Within DFT-r2SCAN, Nb2Cr3Fe in R-3m is found to have a DOS near E_F (about ±0.4 eV) of 0.799 states/eV per atom, a near-E_F spin polarization of 22.11 % and a largest local magnetic moment (spin contribution) of 2.502 μB.

Within DFT-r2SCAN, MgPt2Ga in P6_3/mmc is found to have a DOS near E_F (about ±0.4 eV) of 0.367 states/eV per atom.

La4Te3S(11-20) surface in R-3m (4.4 Å film) was studied in DFT-r2SCAN, where its work function Φ equals 2.73 eV.

The Te_{Se} defect (site 4 of 7) in TaW3SSe7 in Cm (14.3% Te) was studied in r2SCAN+D3(BJ), where its lattice parameter a equals 26.71 angstrom, its lattice parameter b equals 3.348 angstrom, its lattice parameter c equals 5.805 angstrom, its doped-site bond distance d_avg, averaged over the 3 nearest neighbours equals 2.710 angstrom and its change in cell volume per atom equals 2.902 %.

HfTa4N4 in I4/m was studied in DFT-r2SCAN, where its volume equals 11.8 Å³/atom.

Within DFT-r2SCAN, InBiO4(010) surface in Cmmm (10.6 Å film) is found to have an electron affinity (EA) of 7.18 eV.

Within DFT-r2SCAN, the Cu_{Al} defect in Ni5Al2Ge in C2/m (1 in 8) is found to have a substitution energy E_sub of 0.82 eV.

The (100) surface of RaAgPoF in P4/nmm (4.7 Å film) was studied in DFT-HSE06, where its calculated band gap equals 1.29 eV.

Within DFT-PBEsol, Sc4InC2S in P-6m2 is found to have an elastic modulus C33 of 202.3 GPa, an elastic modulus C44 of 54.22 GPa, a Poisson's ratio ν_H in the Hill approximation of 0.233, a longitudinal acoustic velocity (polycrystalline average) of 6.630 km s⁻¹, a polycrystalline transverse sound velocity of 3.911 km s⁻¹ and a Debye temperature (elastic) of 506.2 K.

Ta4N5 in I4/m was studied in DFT-PBEsol, where its DOS near E_F (about ±0.4 eV) equals 0.193 states/eV per atom.

The (010) face of sodium ozonide (NaO3) in Imm2 (10.8 Å film) was studied in DFT-PBEsol, where its specific surface energy equals 0.50 J m-2.

Within SevenNet-0+D3(BJ) (machine-learned potential), the Ta_{Sn} defect in calcium orthostannate (Ca2SnO4) in Pbam (1 in 4) is found to have a substitution energy E_sub of -2.81 eV.

TiVCoAl(110) surface in F-43m (10.5 Å film) was studied in TASK (remark: doubtful), where its largest local magnetic moment (spin contribution) equals 2.625 μB.

W2P3 in C2/m was studied in HSE12s, where its calculated band gap equals 0.00 eV.

The Hg_{Li} defect in ilmenite-type lithium niobate (1 in 8) was studied in DFT-r2SCAN, where its M_tot per cell equals 1 μB and its largest local magnetic moment (spin contribution) equals 0.224 μB.

The (110) surface of CrMnRuSb in F-43m (6.5 Å film) was studied in DFT-r2SCAN, where its work function Φ equals 4.23 eV.

The Li_{Pb} defect in PbCdZn2Se4 in I-4 (1 in 4) was studied in DFT-PBEsol, where its calculated max. energy gap near E_F equals 0.784 eV and its calculated energy separation between the highest filled and lowest empty states equals 0.000 eV.

Within DFT-PBEsol, the neutral Vac_{Te} defect in SnGeSeTe in Pm (32-atom cell, from the pure elements) is found to have a formation energy E_f of 1.81 eV.

TiMo2(10-10) surface in P-3m1 (7.6 Å film) was studied in DFT-PBEsol, where its specific surface energy equals 3.02 J m-2.

In substituting for Au (3-fold site) in Sr2Au6Ge3 in P31m (1 in 18) was studied in OFR2, where its DOS near E_F (about ±0.4 eV) equals 0.374 states/eV per atom.

Within r2SCAN+SOC, the neutral Pt_{Ge} defect (7-fold site) in Y2PtAl6Ge4 in R-3m (52-atom cell, from the pure elements) (remark: doubtful: it includes the strain energy of another functional's geometry) is found to have a formation energy E_f of -1.17 eV.

Within MACE-MPA-0+D3(BJ) (machine-learned potential), the Br_{I} defect (next to 2 Cd) in CdZnI4 in P-4m2 (1 in 16) is found to have a substitution energy E_sub of -0.30 eV.

The neutral Vac_{Te} defect (site 2 of 2) in Zn2STe in R3m (32-atom cell) was studied in DFT-r2SCAN, where its mean radial shift ⟨Δr⟩ of the defect's first neighbours (negative if inward) equals -0.322 angstrom and its maximum displacement of a host atom from its unrelaxed position equals 0.592 angstrom.

Within DFT-r2SCAN, Co substituting for Ir in ZrIrRhIn in I-4m2 (1 in 8) is found to have a substitution energy E_sub of 1.36 eV.

The neutral Vac_{La} defect (next to 4 Cu and 3 Ir) in La4Ir3Cu in Pmm2 (32-atom cell) was studied in DFT-r2SCAN, where its mean radial shift ⟨Δr⟩ of the defect's first neighbours (negative if inward) equals 0.083 angstrom and its maximum displacement of a host atom from its unrelaxed position equals 0.443 angstrom.

Within DFT-r2SCAN, Ba5InAl5 in P-6m2 is found to have a DOS near E_F (about ±0.4 eV) of 0.619 states/eV per atom.

Within DFT-PBEsol, LaZnPO(100) surface in P4/nmm (10.0 Å film) is found to have an ionization potential (IP) of 3.91 eV.

D03 Fe3Ga in Fm-3m was studied in PBEsol+DMFT, where its highest long-lived on-site d-electron moment in the paramagnetic (PM) phase equals 2.264 μB and its max. d-shell μ_inst equals 2.568 μB.

The neutral Cl_{Au} defect in Rb2CuAuCl6 in I4/mmm (40-atom cell) was studied in r2SCAN+D4 (remark: doubtful), where its largest local magnetic moment (spin contribution) equals 0.375 μB.

A neutral Rh-on-Li antisite in LiScRhSb in F-43m (64-atom cell, from the pure elements) was studied in DFT-HSE06 (remark: doubtful: it includes the strain energy of another functional's geometry), where its formation energy E_f equals 0.55 eV.

Within DFT-HSE06, MoAlCu4 in C2 (remark: doubtful) is found to have a MoAl5–MoCu5 mixing energy (R32 endmembers as reference) of -26.39 meV atom⁻¹.

Within DFT-r2SCAN, the neutral Vac_{O} defect (site 2 of 4) in Zn2GeSi2O8 in P-1 (26-atom cell) is found to have a maximum displacement of a host atom from its unrelaxed position of 0.848 angstrom.